Calculated properties

1. Mg₃Hg₂S₄Se in #160, +2% biaxial strain in the (0001) plane: PW91 electron effective mass m* 0.10 m_0
2. SnPbCs₂I₆ in #83, -3% biaxial strain in the (001) plane: PBEsol electron effective mass m* 0.12 m_0
3. monoclinic silver orthovanadate, +3% biaxial strain in the (001) plane: PBEsol electron effective mass m* 1.43 m_0
4. ordered Na₀.₅Li₁.₅Se in #67: PBEsol electron effective mass m* 0.58 m_0
5. Zn₆MgO₇ in #12: PBE electron effective mass m* 0.19 m_0
6. pyrochlore lanthanum dititanate in #227: PBEsol electron effective mass m* 0.89 m_0
7. AlGaTlP₃ in #44: PBE+D3 electron effective mass m* 0.07 m_0
8. willemite-II trisilicon tetranitride: PBE electron effective mass m* 0.82 m_0; vs lab value: Si3N4 (amorphous): electron mass = 0.5 m_e (film, approximate value)
9. SnHfPb₂O₆ in #99: LDA electron effective mass m* 0.39 m_0
10. TiHfSr₂O₆ in #123, +3% uniaxial strain along [100]: mBJ electron effective mass m* 0.96 m_0
11. ReAuO₄ in #88: PBEsol+U electron effective mass m* 0.55 m_0
12. Al₂Y₂ScN₅ in #160, on the lattice of ScIn2Al2N5: PBE electron effective mass m* 0.33 m_0
13. LiKTe in #129, +3% biaxial strain in the (001) plane, other dimensions held: r2SCAN+D3(BJ) electron effective mass m* 0.27 m_0
14. ZnCd₂Se₃ in #119, +3% biaxial strain in the (001) plane, other dimensions held: r2SCAN electron effective mass m* 0.09 m_0
15. MgFBr in #194, +2.4% uniaxial strain along [1-100], other dimensions held: PBEsol electron effective mass m* 0.38 m_0
16. SnCdMgGeO₆ in #146: GLLB-SC electron effective mass m* 0.29 m_0